Simulation summary

SrCa2P2 (P-3m1), at 600 K
functional: r²SCAN+rVV10
frequency below which phonons contribute 50% of κL: 57 cm-1
frequency below which phonons contribute 90% of κL: 182 cm-1

ZnTbCsSe3 (Cmcm), at T = 300 K
functional: r²SCAN+rVV10
frequency below which phonons contribute 50% of κL: 40 cm-1
frequency below which phonons contribute 90% of κL: 105 cm-1

γ-copper molybdate, at T = 600 K
functional: DFT-r2SCAN
frequency below which phonons contribute 50% of κL: 51 cm-1
frequency below which phonons contribute 90% of κL: 283 cm-1

silver ditungstate (Ag2W2O7) (P-1), at T = 300 K
functional: DFT-r2SCAN
frequency below which phonons contribute 50% of κL: 36 cm-1
frequency below which phonons contribute 90% of κL: 371 cm-1